Simulation summary

Q: What does GGA-PBEsol give for a single Pt atom adsorbed at an A-type, square-microfaceted step of Pd(111) (remark: the same calculation in r2SCAN+rVV10 missed its lab check on metal adatoms; one such structure, met by chance)?
A: The free-atom-referenced adsorption energy once the atom has entered or restructured the surface is -6.048 eV.

Q: What does r²SCAN+rVV10 give for a single Co adatom on Al(111) with 0.25 ML Ru substituted into the top layer (remark: this method missed its lab check on metal adatoms; a lower site may have been missed; functionals disagree on its spin; the added element's arrangement is assumed; one such structure, met by chance)?
A: The free-atom-referenced adsorption energy once the atom has entered or restructured the surface is -5.327 eV.

Q: What does r²SCAN+rVV10 give for an isolated N adatom on the bare InP(110) surface (remark: not checked against measurements; one such structure, met by chance)?
A: The free-atom-referenced adsorption energy once the atom has entered or restructured the surface is -3.266 eV.

Q: What does GGA-PBEsol give for a single Hf atom adsorbed at an A-type, square-microfaceted step of Pt(111) (remark: the same calculation in r2SCAN+rVV10 missed its lab check on metal adatoms; one such structure, met by chance)?
A: The free-atom-referenced adsorption energy once the atom has entered or restructured the surface is -10.328 eV.